Na3H2At (I4/mmm), +2% isotropic strain within the (001) plane; HISS+SOC; computed lowest direct bandgap: 4.213 eV
K2LiIrH6 (P-3m1); hybrid DFT (HSE06); crystal density: 3.311 g cm⁻³; mean NN distance: 1.938 Å; lattice parameter a: 5.762 Å; lattice parameter c: 4.943 Å; mean distance between the lithium site and the 6 closest atoms: 2.021 Å
α-Co (P63/mmc), -1% axial strain in the [1-100] direction; PET-OMat-S (machine-learned potential) (remark: without LO-TO splitting); highest optical phonon frequency at Γ: 264 cm⁻¹
ordered Cd0.5Zn0.5S (R3m); DFT (PBEsol); lowest optical phonon frequency at Γ (imaginary shown as negative): 35.00 cm⁻¹
Ti3MoCuNi (I4/mmm); HSE12s; computed electronic band gap: 0.00 eV
Ba2Pd3 (Immm); MACE-MPA-0 (machine-learned potential); K_0: 48 GPa
CaLa2SnN (P4/mmm); hybrid DFT (HSE06); formation energy from the elements: -1.06 eV per atom
ordered MgSn0.5Si0.5As2 (I-4); DFT (LDA); formation energy from the elements: -0.28 eV per atom
InAl3P3Sb (Pmm2); LAK (remark: doubtful: it includes the strain energy of another functional's geometry); formation energy from the elements: -0.49 eV per atom
TiMo5 (Cmmm), using the VMo5 cell parameters; DFT (PBEsol) (remark: without LO-TO splitting); highest optical phonon frequency at Γ: 298 cm⁻¹
PbSb2SnO6 (R3); DFT (r2SCAN); transverse sound velocity v_t of the polycrystalline aggregate: 1.640 km s⁻¹; elastic Debye temperature θ_D: 206.5 K
Mg2In2S2Se3 (P-3m1); rVV10 (remark: without LO-TO splitting); highest optical phonon frequency at Γ: 362 cm⁻¹
ordered AgBr0.2I0.8 (I4/mmm), +2% isotropic strain within the (110) plane; DFT (r2SCAN); strain perpendicular to the (110) plane: -1.927 %
ordered ZrSe1.5Te0.5 (P3m1), using the Pt2Se3Te cell parameters; rVV10; computed electronic band gap: 0.00 eV
Sr2Ca4TeSe5 (C2), applied [100]–[010] shear of +2.25%; SevenNet-l3i5+D3(BJ) (machine-learned potential); strain energy per atom: 1.094 meV per atom; shearing stress (τ): 0.558 GPa
NbPd2Al (P4/mmm), under an applied pressure of 6 GPa; DFT (r2SCAN) (remark: without LO-TO splitting); highest optical phonon frequency at Γ: 332 cm⁻¹
Cs2Na2HgAs2 (R-3m); GW (G₀W₀@HSE06); computed electronic band gap: 1.70 eV
AlGa2PAs2 (I-4m2); r²SCAN+D4; volume: 21.7 A^3/atom
V4CrNi (P4/mmm); HSEsol; lowest optical phonon frequency at Γ (imaginary shown as negative): 83.95 cm⁻¹
chalcopyrite CuGaSe2 (I-42d), +0.75% isotropic strain within the (110) plane; PET-OMat-S+D3(BJ) (machine-learned potential); lowest optical phonon frequency at Γ (imaginary shown as negative): 55.95 cm⁻¹
MgCuCd2Se4 (I-42m); hybrid DFT (HSE06); density of states within about 0.4 eV of the Fermi energy: 0.435 states/eV per atom
CsNbI6 (R-3m); hybrid DFT (HSE06); volume: 51.4 A^3/atom
Cs2SnF3Br (I4mm); DFT (r2SCAN) (remark: doubtful); lowest optical phonon frequency at Γ (imaginary shown as negative): -85.16 cm⁻¹
γ-SeO2; r²SCAN+D3(BJ) (remark: without LO-TO splitting); highest optical phonon frequency at Γ: 940 cm⁻¹